formula; space group; functional; remark; highest zone-center phonon [cm⁻¹]
La3PAs2; Immm; DFT (PBEsol); without LO-TO splitting; 224
Sc2Zn2Al; No. 127; PET-OMAD-S (machine-learned potential); without LO-TO splitting; 267
FrNa2SbS4; No. 121; PET-MAD-S 1.6 (machine-learned potential); without LO-TO splitting; 363
BaMgAg; No. 62; MACE-MPA-0 (machine-learned potential); without LO-TO splitting; 166
CsCaInBr6; P312; DFT (PBEsol); without LO-TO splitting; 214
TiAu2Cu; No. 123; PET-OMat-S (machine-learned potential); without LO-TO splitting; 201
Cu4Al3; No. 160; DFT (PBEsol); without LO-TO splitting; 336
Sc5CoNi4; P4/mmm; MACE-MPA-0 (machine-learned potential); without LO-TO splitting; 250
MoCoNi; P3m1; MACE-MPA-0 (machine-learned potential); without LO-TO splitting; 213
Mg7Sn; I4/mmm; MACE-MPA-0 (machine-learned potential); without LO-TO splitting; 203
Y3Te2S2; No. 12; PET-OMat-S (machine-learned potential); without LO-TO splitting; 266
La3Pd6Zn2Al; No. 164; DFT (PBEsol); without LO-TO splitting; 355
Ag3SF2; No. 71; PET-MAD-S 1.6 (machine-learned potential); without LO-TO splitting; 267
Ta2WO6; P42/mnm; DFT (PBEsol); without LO-TO splitting; 758
Sr2Zn2GeSn; No. 187; DFT (PBEsol); without LO-TO splitting; 217
SrZn2F6; No. 162; DFT (PBEsol); without LO-TO splitting; 438